{"formula": "Mg3TiRh4", "sg": "R-3m, rhombohedral", "case": "(11-20) surface, 6.5 Å thin film", "xc": "PBEsol", "surface energy σ [J/m2]": 1.88}
{"formula": "EuGaGe", "sg": "P6_3/mmc, hexagonal", "case": "V(Eu)^0 center (site 1 of 2), relative to the pure elements, supercell of 36 atoms", "xc": "PBEsol", "E_f [eV]": 3.22}
{"formula": "In4GaTe3Se2", "sg": "R-3m", "case": "(11-20) surface, 6.3 Å film", "xc": "HSE06", "calculated band gap [eV]": 0.00}
{"formula": "TiZnIn2", "sg": "P4/mmm, tetragonal", "xc": "PET-OMat-S (machine-learned potential)", "Voigt–Reuss–Hill shear modulus [GPa]": 40.21, "VRH Young's modulus [GPa]": 103.2, "C11 [GPa]": 130.5, "C12 [GPa]": 52.20, "C13 [GPa]": 54.17, "C33 [GPa]": 131.5}
{"formula": "RhAl4Ge", "sg": "I4_1/amd, tetragonal", "case": "(110) surface, 6.3 Å thin film", "xc": "r2SCAN", "surface energy σ [J/m2]": 1.32}
{"formula": "ordered Sr0.5Ca1.5Zn", "sg": "P4/mmm, tetragonal", "case": "(110) surface, 10.5 Å thin film", "xc": "r2SCAN", "⟨dNN⟩ [angstrom]": 3.226, "height difference between the highest and lowest nuclei in the film [angstrom]": 9.168, "closest atom–atom distance [angstrom]": 3.042}
{"formula": "Ti3Mo3Ge2Si", "sg": "P-62m, hexagonal", "case": "(10-10) surface, 12.0 Å thin film", "xc": "r2SCAN+SOC", "vacuum work function [eV]": 4.20}
{"formula": "SrZnGa", "sg": "Imm2, orthorhombic", "case": "(100) surface, 9.2 Å thin film", "xc": "r2SCAN", "density of states N(E) averaged over approximately EF ± 0.2 eV [states/eV per atom]": 0.474}
{"formula": "Fe5Pt3PdNi", "sg": "P4mm, tetragonal", "xc": "PBEsol+DMFT", "max. long-lived d moment (PM state) [μB]": 2.622, "maximum equal-time d-shell moment [μB]": 2.831}
{"formula": "LaCoZn", "sg": "P-62m, hexagonal", "case": "(10-10) surface, 12.1 Å thin film", "xc": "PBEsol", "vacuum work function [eV]": 2.77}
{"formula": "CuAg4Al4", "sg": "I4/mmm, tetragonal", "xc": "PET-OMat-S (machine-learned potential)", "volume per atom [Å^3/atom]": 16.2}
{"formula": "TaNb2Al9", "sg": "C2/m, monoclinic", "case": "(100) surface, 12.8 Å thin film", "xc": "LDA", "density of states N(E) averaged over approximately EF ± 0.2 eV [states/eV per atom]": 0.636}
{"formula": "K2AuBr4", "sg": "P4/mmm", "case": "neutral Au vacancy, 28-atom cell, from the pure elements", "xc": "r2SCAN+D3(BJ)", "E_f [eV]": 0.36}
{"formula": "La3SeO3", "sg": "R-3, rhombohedral", "xc": "SevenNet-0 (machine-learned potential)", "volume per atom [Å^3/atom]": 22.5}
{"formula": "MnFe5Co2", "sg": "Cmm2, orthorhombic", "xc": "HSE06", "remark": "doubtful: it includes the strain energy of another functional's geometry", "formation energy per atom [eV atom⁻¹]": 0.14}
{"formula": "Ca2TeCl2", "sg": "P-3m1", "case": "Se substituting for Te, 1 in 6", "xc": "rVV10", "remark": "doubtful: the cells may differ in a second way, such as a distortion that only some of them made, so their differences needn't come from the stated change", "calculated widest gap in the density of states around EF [eV]": 2.355, "calculated electronic gap between occupied and empty levels [eV]": 2.355}